First-principles data

Q: What does M06-SX give for monoclinic Sr₂ZnPBi (P2₁/m)?
A: The theoretical VBM–CBM gap is 0.84 eV.